Ag3AsSe3 in R3c, +1.5% isotropic strain within the (0001) plane / DFT-PBEsol / direction-averaged hole mass mh (harmonic mean) 0.344 m_0 / total energy per atom referenced to zero strain 1.718 meV per atom / direction-averaged in-plane stress σip (positive for tension) 0.909 GPa
wolframite-type WMgO4 in P2/c, (001) biaxial strain, ε∥ = +1%, ε⊥ = 0 / DFT (LDA) / electron effective mass m* 2.10 m_0